Compound	Space group	Case	Functional	Remark	Result
sapphire (aluminium oxide)	-	lanthanum substituting for aluminum neighboring carbon substituting for aluminum, ground-state structure at each charge state q	HSE06	the supercell may bias an open shell's anisotropy; not checked against measurements	lowest principal value of the elastic dipole (positive if it expands the crystal) (charge +2, Fermi level at the valence band top) 17.6 eV; middle principal value of the elastic dipole (positive if it expands the crystal) (charge +2, Fermi level at the valence band top) 28.8 eV; highest principal value of the elastic dipole (positive if it expands the crystal) (charge +2, Fermi level at the valence band top) 45.6 eV
reaction Cu(hfac)2* → Cu(CF3C(O)CC(CF3)O)(hfac)* + H* on Al-terminated θ-CuAl2(001) precovered with 1.6 CH3CH(CH2)CH3 per nm²	-	1.83 nm² cell, hfac: hexafluoroacetylacetonate	harmonic transition-state theory on r2SCAN+rVV10//rev-vdW-DF2	the same calculation in rev-vdW-DF2 missed its lab check on clean surfaces' barriers; the surface itself rearranges; an adsorbed state may be short-lived; it may split as it lands; the layer has a lower arrangement that the search missed; the layer rearranges into a lower form than its reference; may be too fast, as any rise to the separated fragments isn't counted	log10 of the forward rate constant in s⁻¹ (200 °C) -13.5; log10 of the forward rate constant in s⁻¹ (300 °C) -8.9; log10 of the forward rate constant in s⁻¹ (400 °C) -5.6
polar orthorhombic (Pca21) ZrO2 with Tm on 6.25% of the cation sites and compensating vacancies on 1.56% of the O sites	-	stress-free, one quasi-random Zr30Tm2O63 cell, uniform polarization reversal through the tetragonal structure	GGA-PBEsol	the same calculation in r2SCAN+rVV10 missed its lab check; real films switch at far lower fields	intrinsic coercive field from the path's steepest slope (forward) 7.5 MV/cm; intrinsic coercive field from the path's steepest slope (backward) 6.3 MV/cm
zinc-blende SiGe	F-43m	Pt on Si's site, an ordered alloy, charge +1, spin 1/2, about C3v symmetry, nucleus: Ge with 4 Si at 2.40 to 2.41 Å, 6.12 Å from the atom with the most spin, mean of 3 alike	HSE06	sensitive to the k-mesh; the isotropic part lacks core polarization	principal ⁷³Ge hyperfine value (smallest in size) -3.01 MHz; principal ⁷³Ge hyperfine value (middle in size) -3.15 MHz; principal ⁷³Ge hyperfine value (largest in size) -5.78 MHz
C-type yttrium(III) oxide	-	native oxygen interstitial neighboring germanium substituting for yttrium, charge 0, spin 1/2, on the Y site with 6 O at a mean 2.28 Å, about C1 symmetry, nucleus: O with 4 Y at 2.23 to 2.42 Å and 1 O at 2.53 Å, 2.53 Å from the atom with the most spin	DD-PBE0 on HSE06 geometries	this charge is never the stable one	isotropic ¹⁷O hyperfine coupling a -17.7 MHz; axial ¹⁷O hyperfine coupling b (A∥ = a + 2b) -9.40 MHz; quadrupole coupling eQVzz/h of ¹⁷O -1.04 MHz; net spin on the atom (in its Voronoi cell) 0.051 electrons
wurtzite gallium mononitride	P6$_{3}$mc, No. 186	vacancy on the gallium sublattice neighboring aluminum substituting for gallium, spin magnetic moments of 1 and 0 μB in charge states -2 and -3, respectively	HISS	from an extrapolated curve; such barriers missed their lab check, and real ones can be far lower	classical capture barrier from the configuration-coordinate curves (hole capture at charge -3) 1.92 eV
gas-phase ligand exchange CoCp2 + Al(CH3)3 → Co(CH3)Cp + Al(CH3)2Cp	-	-	ωB97X-D3(BJ) (ωB97X-V for some structures)	spin-contaminated	transition-state entropy at 298 K and 1 bar (relative to the separated reactants, doublet path, step 2 of 2) -196.3 J/(mol K); zero-point contribution to the transition-state enthalpy (relative to the separated reactants, doublet path, step 2 of 2) 9.8 kJ/mol
hydroxylated hexagonal La$_{2}$O$_{3}$(0001) surface at a coverage of 10.0 OH nm⁻²	-	surface O atom (bonded to 3 La, and to Si of the adsorbate; 0.1 Å below the adsorbate-free surface's top heavy atom) beside reacted SiH2I2 (split into H2ISi (on O) and I (on La)), adsorbed at a surface density of 0.83 × 10¹⁴ per cm²	r2SCAN on r2SCAN+rVV10 geometries	one of several forms of this termination; the surface is metastable, as it has a lower form; other products may be lower	Bader charge of O (ground state) -1.55 e
bare Ir(111) surface	-	ordered monolayer of the alkyne C12H5F17 (R-C≡CH → RCC* + ½ H2, R = 1H,1H,2H,2H-perfluorodecyl), coverage 2.24 molecules nm⁻², 1 per surface cell	optB88-vdW on rev-vdW-DF2 geometries	not checked against measurements; noisy by about 0.05 eV	work function of the uncoated surface 5.77 eV
the aqueous cleavage of the Si-O bond of Si(CH2CH2CF3)(CH3)2-OSiH3 (a cluster model of a silylated oxide or low-k film) by water	-	3 further explicit waters, in pure water, an alternative to the lowest path found, direct path with no adduct	ωB97M-V/C-PCM//B3LYP-D4	this method missed its lab check	Gibbs energy barrier at 25 °C (largest rise from the reactants or any minimum reached first) 159.3 kJ/mol
monoclinic ZrO$_{2}$(001) hydroxylated to 7.5 bridged OH groups/nm²	-	C atom (in C9H17N2Zr; bonded to 3 H and N; C-N 1.47 Å; one of 2 alike) of the adsorbed product of the step O-H* + ZrCp(NMe2)3 → O-Zr(C5H5)(NMe2)2* + HNMe2, adsorbed at a surface density of 0.93 × 10¹⁴ per cm²	r2SCAN ΔSCF on r2SCAN+rVV10 geometries	its lab check passed, but had no case like this; the product may have lower forms	core-level C 1s binding energy (from the vacuum level of the adsorbate-free surface, calibrated to one measured line) 290.39 eV
4H-carborundum	-	vacancy on the silicon sublattice neighboring chlorine substituting for carbon, ground-state structure at each charge state q	HSE06	the spin is unsure; not checked against measurements	lowest principal value of the elastic dipole (positive if it expands the crystal) (charge +1, Fermi level at the valence band top) 8.0 eV; middle principal value of the elastic dipole (positive if it expands the crystal) (charge +1, Fermi level at the valence band top) 11.4 eV; highest principal value of the elastic dipole (positive if it expands the crystal) (charge +1, Fermi level at the valence band top) 13.2 eV
one niobium atom on an unsupported 1H-WS$_{2}$ monolayer with two neighbouring sulfur vacancies on the upper side	-	-	HSE06+rVV10 on r2SCAN+rVV10 geometries	not checked against measurements; from below, a trap on the path costs more to leave	barrier to pass through the sheet from where it lands (from above) 4.25 eV; barrier to pass through the sheet from where it lands (from below) 0.99 eV
diamond (carbon)	-	substitutional palladium dopant, charge +1, spin 1/2, about C3v symmetry, nucleus: C with 3 C at 1.48 to 1.51 Å and 1 Pd at 1.85 Å, 3.11 Å from the atom with the most spin, mean of 3 alike	PBEsol on HSE06 geometries	-	isotropic ¹³C hyperfine coupling a 2.32 MHz; axial ¹³C hyperfine coupling b (A∥ = a + 2b) 3.66 MHz; net spin on the atom (in its Voronoi cell) 0.031 electrons
V_O in a-In-Zn-O (In:Zn = 1:2)	-	site mean	DD-PBE0 + transition-state theory with r2SCAN prefactors	a learned potential made the glass; not checked against measurements	log10 of the lowest-barrier hop's rate per second (charge +2, the vacancy moves, at 100 °C) 6.0; log10 of the lowest-barrier hop's rate per second (charge +2, the vacancy moves, at 250 °C) 8.0; log10 of the lowest-barrier hop's rate per second (charge +2, the vacancy moves, at 400 °C) 9.2
wurtzite AlN	P63mc	Ga on Al's site next to Li on Al's site, charge -1, spin 1/2, about Cs symmetry, nucleus: N with 2 Al at 1.88 Å, 1 Ga at 1.93 Å and 1 Li at 2.36 Å, with the most spin	HSE06	-	net p spin on the atom (in its PAW sphere) 0.494 electrons